[DFT (r2SCAN)] Sn3Au2Mn in R3m, #160: density ρ = 9.54 g/cm3, decomposition energy (negative if stable) = 56 meV atom⁻¹, cohesion energy = 3.43 eV/atom, DOS at E_F = 0.41 per eV per atom
[DFT (r2SCAN)] Ti2NiN3 in C2/m, #12: density ρ = 5.07 g/cm3, decomposition energy (negative if stable) = 106 meV atom⁻¹, cohesion energy = 5.95 eV/atom